Q: What does PET-OMAD-S (machine-learned potential) give for MoNbCu₃Al₃ (space group P4mm)?
A: The C44 is 78.62 GPa, the Poisson's ratio (Hill) is 0.296, the polycrystalline longitudinal elastic wave velocity vl is 5.867 km/s, the speed of sound (shear waves, polycrystal) is 3.160 km/s and the Debye temperature from elastic wave velocities is 435.4 K.

Task: estimate the PET-MAD-S 1.6 (machine-learned potential) result for BaMgPt₂Al (space group I4̄m2).
Answer: C44 36.23 GPa, Poisson's ratio (Hill) 0.319, polycrystalline longitudinal elastic wave velocity vl 3.589 km/s, speed of sound (shear waves, polycrystal) 1.849 km/s and Debye temperature from elastic wave velocities 220.7 K